First-principles data

Calculations on MnN2Sc (C2/m) with r2SCAN meta-GGA yield a mean atomic volume of 10.6 Å³ per atom. Calculations on GeNi3Sn (Pmma) with RPBE (remark: +0.52 eV and +0.16 eV on other faces) yield a RPBE adsorption energy difference E_ads(H) − E_ads(Cl) of 0.27 eV. Calculations on Na3S16Sc8Zr3 (R3m) with DFT (PBEsol) yield an enthalpy of formation of -1.85 eV per atom. Calculations on copper in an interstitial position (Cu_i) in Al2LaO6Y (Pmn2_1) with the study of a defect (r2SCAN, against HSE06's band edges) yield an energy of formation of the defect with the Fermi energy at the gap centre, in the growth limit that favours it of 5.50 eV and a Cu_i formation energy (EF at midgap, elemental Cu reference) of 5.50 eV.